DFT results

| crystal | symmetry | functional | energy of formation [eV per atom] |
|---|---|---|---|
| Ba$_{3}$ZnAl$_{2}$Si$_{3}$ | P$\bar{6}$2m, No. 189 | r2SCAN | -0.5 |
| LiPb$_{2}$O$_{2}$Cl | Cmc2$_{1}$, No. 36 | r2SCAN+rVV10 | -1.5 |